Calculated properties

compound	case	method	remark	bond length Zn-O [Å]	shortest bond length Zn-F [Å]	longest bond length Zn-F [Å]	bond length Zn-O (to the adsorbate) [Å]
fluorinated wurtzite ZnO(10-10) with 11.9 F per nm²	surface Zn atom (bonded to O and 2 F, and to O of the adsorbate; 0.3 Å below the adsorbate-free surface's top heavy atom) beside intact adsorbed hexafluoroacetylacetone (enol), at a coverage of 0.75/nm²	r²SCAN+rVV10	the surface is metastable, as it has a lower form; at best metastable, as a reacted form is lower; a bond of the surface opens	1.88	1.91	1.92	2.04